{"formula": "monoclinic ReTaSi4(110) slab", "sg": "C2/m, monoclinic", "case": "9.0 Å thick film", "xc": "vdW-DF2", "DOS near E_F (about ±0.2 eV) [states/eV per atom]": 0.420}
{"formula": "monoclinic Cu3Ni(010) slab", "sg": "C2/m, monoclinic", "case": "7.5 Å thick film", "xc": "LDA", "remark": "doubtful: it includes the strain energy of another functional's geometry", "surface energy γ [J/m2]": 2.31}
{"formula": "monoclinic ordered Sn0.375Ge0.625S0.5Se0.5", "sg": "Pm, monoclinic", "case": "2D sheet, 1-layer", "xc": "r2SCAN+rVV10", "remark": "doubtful", "ionization potential (IP) [eV]": 5.00}
{"formula": "rhombohedral Li3SbSe3", "sg": "R-3, rhombohedral", "xc": "PBEsol", "volumetric mass density [g/cc]": 4.054, "mean nearest-neighbour distance [angstrom]": 2.591, "unit-cell parameter a [angstrom]": 7.365, "cell parameter along the c axis [angstrom]": 19.86, "average distance d_avg from Se to the 5 nearest atoms [angstrom]": 2.616}
{"formula": "orthorhombic ZnTeO4(100) slab", "sg": "Pnma, orthorhombic", "case": "14.6 Å thick film", "xc": "HSEsol", "WF [eV]": 6.79}
{"formula": "cubic CsI(001) slab", "sg": "Fm-3m, cubic", "case": "15.3 Å thick film", "xc": "r²SCAN", "ionization potential (IP) [eV]": 5.70, "measured": "CsI (Pm-3m): ionisation energy 6.45 eV (photoelectric threshold)"}
{"formula": "orthorhombic SnO", "sg": "Pmn21, orthorhombic", "case": "2D sheet, N = 2 layers", "xc": "HSE06", "electron affinity (EA) [eV]": 2.85, "measured": "SnO (P4/nmm): electron affinity 3.8 eV (printed film about 4 nm thick, UPS)"}
{"formula": "Cu2GaAlO4", "sg": "P-3m1", "case": "Cd substituting for Cu, under -3% of biaxial strain in the (0001) plane, 1 in 8", "xc": "PBEsol", "unit-cell parameter a [angstrom]": 2.824, "cell parameter along the c axis [angstrom]": 11.73, "mean dopant–neighbour distance over the 2 closest atoms [angstrom]": 2.101, "volumetric strain based on volume per atom [%]": 1.995}
{"formula": "monoclinic Au2As3", "sg": "C2/m, monoclinic", "xc": "r²SCAN", "formation energy [eV per atom]": -0.06}
{"formula": "Ru(0001) slab", "case": "6.4 Å thick film", "xc": "PBE", "remark": "doubtful: it includes the strain energy of another functional's geometry", "surface energy γ [J/m2]": 2.53}
{"formula": "rock-salt NaBr(110) slab", "sg": "Fm-3m, cubic", "case": "10.5 Å thick film", "xc": "PBEsol", "ionization potential (IP) [eV]": 5.91}
{"formula": "trigonal ordered Mg0.5Zn0.5O(11-20) slab", "sg": "P3m1, trigonal", "case": "6.5 Å thick film", "xc": "PBE", "ionization potential (IP) [eV]": 5.53}